DFT results

Sn(NMe2)4 adsorbed on bare Co(0001), coverage 0.68 × 10¹⁴ cm⁻², molecular state by vdW-DF2 (remark: the same calculation in r2SCAN+rVV10 missed its lab check; at best metastable, as a reacted form is lower in r2SCAN+rVV10) => adsorbate binding energy Eb (more negative = stronger binding) -0.99 eV
polar orthorhombic (Pca21) HfO2 with Lu on 12.5% of the cation sites and Ta on 12.5% of the cation sites, stress-free, one quasi-random Hf24Lu4Ta4O64 cell, uniform polarization reversal through the tetragonal structure by r2SCAN+rVV10 (remark: this method missed its lab check; real films switch at far lower fields) => intrinsic coercive field for forward switching, from the steepest slope of the energy path 15.5 MV/cm, Ec (intrinsic, max. path slope, backward) 16.6 MV/cm